Simulation summary

monoclinic N₃PSi [#4] | r²SCAN+rVV10 | E_form -0.87 eV/atom
orthorhombic IrO₆Pt₂ [#51], spin-paired calculation | r²SCAN | E_form -0.71 eV/atom
monoclinic Cu₃GeO₅ [#10] | r²SCAN | E_form -1.10 eV/atom
monoclinic GeY₄ [#14] | r²SCAN | E_form -0.45 eV/atom
orthorhombic Al₄Ge₃ [#44] | r²SCAN | E_form 0.05 eV/atom
orthorhombic AsFO₄V [#62] | r²SCAN+U+rVV10 | E_form -2.00 eV/atom
trigonal Mo₃N₄Ti [#164] | r²SCAN | E_form -0.81 eV/atom
monoclinic CoCuNiS₄Sn [#7] | r²SCAN+rVV10 | E_form -0.42 eV/atom